Computed values

According to optB88-vdW//r2SCAN+rVV10, the reaction Ru(EtCp)2 → C14H17Ru* + H* (by C-H scission; Ru(EtCp)2 = bis(ethylcyclopentadienyl)ruthenium) at a full inhibitor layer of bis(dimethylamino)dimethylsilane (bound by SiMe2(NMe2)2 → SiC6H17N2* + ½ H2; 1.9 per nm²), less one molecule per cell, on clean (0001) facet of Ru (supercell area of 1.57 nm²) (remark: not checked against measurements; an unconfirmed saddle) has an apparent barrier (transition state vs. separated reactants) of -0.58 eV, a ΔE‡ (from the adsorbed state) of 0.74 eV and a shift of the transition-state energy by the inhibitor, inhibited less uninhibited surface, each at its best site of 1.10 eV.